Simulation summary

Formula  Space group  Functional  Result
Gd2SnO5  P21/c  r2SCAN+rVV10  volume 13.5 Å³/atom
CaTi2Te5  #2  r2SCAN  formation energy -1.06 eV/atom